Simulation summary

Compound & Space group & Functional & Remark & Heat of formation [eV/atom] \\
\hline
monoclinic Mo$_{2}$RhNi$_{8}$ & C2/m & DFT-HSE06 & doubtful: it includes the strain energy of another functional's geometry & 0.10 \\